{"compound": "amorphous Si40O40N18C10H14 cell representing SiOCN with 11 at.% H", "system": "reaction Si-N + CH3OH → Si-OCH3 + H-N of one molecule with one Si-N bond, one representative 1.72 Å bond, attacked Si coordinated by 2 O and 2 N, leaving N by 3 Si at 122° and 127° to that bond", "method": "transition-state theory on r²SCAN+rVV10", "remark": "not checked against measurements; the glass is a bond-switching model; other bonds change too; the attacked bond doesn't fully break; no tunnelling or back reaction", "log10 of the prefactor in s⁻¹ (including the zero-point term, 900 °C)": 12.7}
{"compound": "amorphous GeS2", "system": "reaction S-S + H2O → S-OH + H-S of one molecule with one S-S bond, at one 2.06 Å bond picked for a low transition state, with the attacked S bonded to 1 S and 1 Ge, and the leaving S to 1 S and 1 Ge at an angle of 100° to the bond", "method": "transition-state theory on r²SCAN+rVV10", "remark": "not checked against measurements; a learned potential made the glass; other bonds change too; the highest of 2 saddles; rough, as the saddle's unstable mode wasn't resolved; no tunnelling or back reaction", "log10 of the prefactor in s⁻¹ (including the zero-point term, 900 °C)": 10.6}
{"compound": "amorphous phase of WO3", "system": "reaction W-O + HBr → W-Br + H-O of one molecule with one W-O bond, single typical site: bond length 1.91 Å, W under attack with 5 O neighbors, departing O with 2 W neighbors and a bond angle of 108°", "method": "transition-state theory on r²SCAN+rVV10", "remark": "not checked against measurements; a learned potential made the glass; its cells are open ones, with large voids; the attacked bond doesn't fully break; no tunnelling or back reaction", "log10 of the prefactor in s⁻¹ (including the zero-point term, 25 °C)": 13.1, "log10 of the prefactor in s⁻¹ (including the zero-point term, 400 °C)": 12.8, "log10 of the prefactor in s⁻¹ (including the zero-point term, 900 °C)": 12.7}
{"compound": "a-SiO2 (normal density, bond-switching model)", "system": "reaction Si-O + H2 → Si-H + H-O of one molecule with one Si-O bond, for one 1.62 Å Si–O bond chosen for its low-energy transition state, attacked Si coordinated by 4 O, leaving O by 2 Si, Si–O–Si angle 122°", "method": "transition-state theory on r²SCAN+rVV10", "remark": "not checked against measurements; the glass is a bond-switching model; the attacked bond doesn't fully break; no tunnelling or back reaction", "log10 of the prefactor in s⁻¹ (including the zero-point term, 25 °C)": 11.3, "log10 of the rate constant in s⁻¹ (once the molecule is beside the bond, 400 °C)": -3.6, "log10 of the rate per bond in s⁻¹ (in equilibrium with the gas at 1 bar, 400 °C)": -7.7, "log10 of the prefactor in s⁻¹ (including the zero-point term, 400 °C)": 11.2, "log10 of the rate constant in s⁻¹ (once the molecule is beside the bond, 900 °C)": 2.5, "log10 of the rate per bond in s⁻¹ (in equilibrium with the gas at 1 bar, 900 °C)": -1.6}